HfMnCoPt (Pmmm)
functional: r²SCAN
remark: doubtful: it relaxed to a cell whose proportions differ from the given one's by over 8%
E$_{form}$: -0.61 eV/atom

Tl$_2$CaMn$_2$Te$_4$ (C2/m)
functional: PET-OMat-S (machine-learned potential)
E$_{form}$: -0.53 eV/atom

Sc$_2$CuIn$_3$ (P3m1)
functional: AM05
E$_{form}$: -0.35 eV/atom

C9H7As3 (P-1)
functional: LDA
remark: doubtful: it includes the strain energy of another functional's geometry
E$_{form}$: 0.41 eV/atom

V$_2$Se$_3$SH$_2$ (R3m)
functional: PET-OMAD-S+D3(BJ) (machine-learned potential)
remark: doubtful: it relaxed to a cell whose proportions differ from the given one's by over 8%
E$_{form}$: -0.64 eV/atom

Sn3SiC6 (R3m)
functional: rev-vdW-DF2
E$_{form}$: 1.22 eV/atom

Ba$_3$SrSn$_2$O$_8$ (Amm2)
functional: HSE06
E$_{form}$: -2.45 eV/atom

Pd$_2$NCl (P$\bar{6}$m2)
functional: PBEsol
remark: doubtful: it includes the strain energy of another functional's geometry
E$_{form}$: 0.69 eV/atom

MnRuCoGa (R3m)
functional: r²SCAN
remark: doubtful
E$_{form}$: -0.28 eV/atom

Sr$_2$PtCoSi$_2$ (P$\bar{4}$m2)
functional: MS-PBEl
E$_{form}$: -0.56 eV/atom

Ca4AsS2Cl (I4/mmm)
functional: WC
E$_{form}$: -2.08 eV/atom

KInF$_3$ (R$\bar{3}$)
functional: SevenNet-l3i5 (machine-learned potential)
E$_{form}$: -2.55 eV/atom

KAcCl$_4$ (Fd$\bar{3}$m)
functional: PBEsol
E$_{form}$: -2.33 eV/atom

calcium phosphide (P6$_3$/mmc)
functional: r²SCAN
remark: doubtful: two programs disagree under PBEsol
E$_{form}$: -1.21 eV/atom
experimental value: Ca3P2 (phase not stated): formation enthalpy = -120.5 kcal/mol

Zr$_2$Ru$_3$Ni (R$\bar{3}$m)
functional: SevenNet-l3i5 (machine-learned potential)
E$_{form}$: -0.41 eV/atom

Sc$_4$Ag$_2$HgAl (R$\bar{3}$m)
functional: MS-PBEl
remark: doubtful: it includes the strain energy of another functional's geometry
E$_{form}$: -0.46 eV/atom